Simulation summary

According to DFT-r2SCAN, GeIrTe [P21/c] has an avg. Bader vol. (Ge) of 16.0 Å³, an avg. Bader vol. (Ir) of 20.1 Å³ and an avg. Bader vol. (Te) of 24.7 Å³.
According to r²SCAN+rVV10, Tl<sub>7</sub>SbSe<sub>6</sub> [R3] has an avg. Bader vol. (Tl) of 30.4 Å³, an avg. Bader vol. (Sb) of 24.3 Å³ and an avg. Bader vol. (Se) of 32.9 Å³.
At the DFT-r2SCAN level, Ca<sub>4</sub>Au<sub>3</sub>In [Pmm2] shows an avg. Bader vol. (Ca) of 15.3 Å³, an avg. Bader vol. (Au) of 37.3 Å³ and an avg. Bader vol. (In) of 38.5 Å³.
At the DFT-r2SCAN level, Ta2O2(SO4)3 [Pna21] shows an avg. Bader vol. (Ta) of 9.9 Å³, an avg. Bader vol. (S) of 3.4 Å³ and an avg. Bader vol. (O) of 15.9 Å³.
At the DFT-r2SCAN level, Mg4RhGe [C2/c] shows an avg. Bader vol. (Mg) of 8.4 Å³, an avg. Bader vol. (Rh) of 40.9 Å³ and an avg. Bader vol. (Ge) of 49.1 Å³.
According to r²SCAN+rVV10, HgSn<sub>2</sub>Bi<sub>2</sub> [P4/mbm] has an avg. Bader vol. (Hg) of 32.3 Å³, an avg. Bader vol. (Sn) of 26.4 Å³ and an avg. Bader vol. (Bi) of 32.0 Å³.
At the r²SCAN+rVV10 level, HgInGaCl4 [C2/m] shows an avg. Bader vol. (Hg) of 42.3 Å³, an avg. Bader vol. (In) of 27.8 Å³, an avg. Bader vol. (Ga) of 10.9 Å³ and an avg. Bader vol. (Cl) of 33.6 Å³.
At the DFT-r2SCAN level, La<sub>3</sub>AsO<sub>3</sub> [R-3] shows an avg. Bader vol. (La) of 22.2 Å³, an avg. Bader vol. (As) of 39.2 Å³ and an avg. Bader vol. (O) of 16.4 Å³.
According to r²SCAN+U, BaMn(BO<sub>3</sub>)<sub>2</sub> [R-3] has an avg. Bader vol. (Ba) of 23.9 Å³, an avg. Bader vol. (Mn) of 6.6 Å³, an avg. Bader vol. (B) of 1.6 Å³ and an avg. Bader vol. (O) of 14.0 Å³.
According to DFT-r2SCAN, CuAgZn<sub>2</sub> [P4/mmm] has an avg. Bader vol. (Cu) of 13.4 Å³, an avg. Bader vol. (Ag) of 17.0 Å³ and an avg. Bader vol. (Zn) of 12.9 Å³.
According to r²SCAN+rVV10, NaOsCl6 [P42/m] has an avg. Bader vol. (Na) of 9.4 Å³, an avg. Bader vol. (Os) of 12.9 Å³ and an avg. Bader vol. (Cl) of 29.2 Å³.
According to DFT-r2SCAN, La<sub>4</sub>AgAu<sub>3</sub> [Pmm2] has an avg. Bader vol. (La) of 24.4 Å³, an avg. Bader vol. (Ag) of 29.8 Å³ and an avg. Bader vol. (Au) of 32.1 Å³.
According to DFT-r2SCAN, Na<sub>3</sub>Li<sub>2</sub>AlSi<sub>2</sub>O<sub>8</sub> [Cmce] has an avg. Bader vol. (Na) of 8.4 Å³, an avg. Bader vol. (Li) of 3.2 Å³, an avg. Bader vol. (Al) of 3.5 Å³, an avg. Bader vol. (Si) of 2.8 Å³ and an avg. Bader vol. (O) of 17.7 Å³.
According to r²SCAN+rVV10, C<sub>10</sub>H<sub>8</sub>N<sub>2</sub>O<sub>6</sub>V<sub>2</sub>Zn [P-1] has an avg. Bader vol. (N) of 12.8 Å³, an avg. Bader vol. (H) of 5.6 Å³, an avg. Bader vol. (Zn) of 10.0 Å³, an avg. Bader vol. (V) of 7.8 Å³, an avg. Bader vol. (C) of 10.2 Å³ and an avg. Bader vol. (O) of 17.5 Å³.
According to r²SCAN+U, SrCoF<sub>6</sub> [C2/m] has an avg. Bader vol. (Sr) of 16.1 Å³, an avg. Bader vol. (Co) of 6.1 Å³ and an avg. Bader vol. (F) of 12.5 Å³.
According to r²SCAN+rVV10, FeSn<sub>3</sub>Te [Pm-3m] has an avg. Bader vol. (Fe) of 14.2 Å³, an avg. Bader vol. (Sn) of 23.4 Å³ and an avg. Bader vol. (Te) of 37.0 Å³.
According to DFT-r2SCAN, La<sub>2</sub>AgZn<sub>5</sub> [Cmcm] has an avg. Bader vol. (La) of 23.5 Å³, an avg. Bader vol. (Ag) of 27.4 Å³ and an avg. Bader vol. (Zn) of 18.7 Å³.
At the DFT-r2SCAN level, SrCu<sub>5</sub>Al<sub>7</sub> [Imm2] shows an avg. Bader vol. (Sr) of 16.7 Å³, an avg. Bader vol. (Cu) of 17.5 Å³ and an avg. Bader vol. (Al) of 13.2 Å³.
At the DFT-r2SCAN level, Zr<sub>3</sub>Ga<sub>2</sub> [P4/mbm] shows an avg. Bader vol. (Zr) of 18.1 Å³ and an avg. Bader vol. (Ga) of 22.9 Å³.
At the DFT-r2SCAN level, LaNiIrGa<sub>2</sub> [I-4m2] shows an avg. Bader vol. (La) of 21.4 Å³, an avg. Bader vol. (Ni) of 14.8 Å³, an avg. Bader vol. (Ir) of 22.9 Å³ and an avg. Bader vol. (Ga) of 16.0 Å³.
According to DFT-r2SCAN, Li<sub>2</sub>ThP<sub>2</sub> [P-3m1] has an avg. Bader vol. (Li) of 3.8 Å³, an avg. Bader vol. (Th) of 22.1 Å³ and an avg. Bader vol. (P) of 37.1 Å³.
At the r²SCAN+rVV10 level, Rb<sub>2</sub>SrBr<sub>4</sub> [Pbam] shows an avg. Bader vol. (Rb) of 28.3 Å³, an avg. Bader vol. (Sr) of 19.9 Å³ and an avg. Bader vol. (Br) of 44.5 Å³.
At the DFT-r2SCAN level, Zr<sub>4</sub>RhSi [I422] shows an avg. Bader vol. (Zr) of 18.2 Å³, an avg. Bader vol. (Rh) of 22.6 Å³ and an avg. Bader vol. (Si) of 21.4 Å³.
At the r²SCAN+rVV10 level, C<sub>14</sub>H<sub>10</sub>CuN<sub>4</sub>O<sub>6</sub>S<sub>2</sub> [P-1] shows an avg. Bader vol. (Cu) of 10.2 Å³, an avg. Bader vol. (C) of 9.4 Å³, an avg. Bader vol. (O) of 16.1 Å³, an avg. Bader vol. (N) of 13.7 Å³, an avg. Bader vol. (H) of 4.8 Å³ and an avg. Bader vol. (S) of 21.9 Å³.
According to r²SCAN+rVV10, K(H<sub>2</sub>)(SH) [Pmc2<sub>1</sub>] has an avg. Bader vol. (K) of 22.2 Å³, an avg. Bader vol. (H) of 8.1 Å³ and an avg. Bader vol. (S) of 37.1 Å³.
At the DFT-r2SCAN level, Ag<sub>4</sub>Zn [R-3m] shows an avg. Bader vol. (Ag) of 17.3 Å³ and an avg. Bader vol. (Zn) of 14.2 Å³.
At the DFT-r2SCAN level, Ca<sub>2</sub>IrN<sub>2</sub> [I4/mmm] shows an avg. Bader vol. (Ca) of 12.4 Å³, an avg. Bader vol. (Ir) of 23.7 Å³ and an avg. Bader vol. (N) of 16.0 Å³.
According to r²SCAN+rVV10, Ba<sub>2</sub>YGeSe<sub>5</sub> [Cmc2<sub>1</sub>] has an avg. Bader vol. (Ba) of 27.1 Å³, an avg. Bader vol. (Y) of 15.8 Å³, an avg. Bader vol. (Ge) of 17.5 Å³ and an avg. Bader vol. (Se) of 35.5 Å³.
At the DFT-r2SCAN level, NaCaB<sub>5</sub>O<sub>9</sub> [P2<sub>1</sub>/c] shows an avg. Bader vol. (Na) of 8.4 Å³, an avg. Bader vol. (Ca) of 12.7 Å³, an avg. Bader vol. (B) of 1.4 Å³ and an avg. Bader vol. (O) of 15.1 Å³.
At the DFT-r2SCAN level, La<sub>2</sub>IrCu<sub>3</sub>Sn<sub>4</sub> [P-4m2] shows an avg. Bader vol. (La) of 23.2 Å³, an avg. Bader vol. (Ir) of 24.9 Å³, an avg. Bader vol. (Cu) of 16.9 Å³ and an avg. Bader vol. (Sn) of 23.7 Å³.
According to DFT-r2SCAN, LaYAu4 [C2/m] has an avg. Bader vol. (La) of 20.8 Å³, an avg. Bader vol. (Y) of 14.3 Å³ and an avg. Bader vol. (Au) of 25.3 Å³.
At the DFT-r2SCAN level, Pd<sub>2</sub>AgB [R3m] shows an avg. Bader vol. (Pd) of 15.8 Å³, an avg. Bader vol. (Ag) of 18.3 Å³ and an avg. Bader vol. (B) of 6.4 Å³.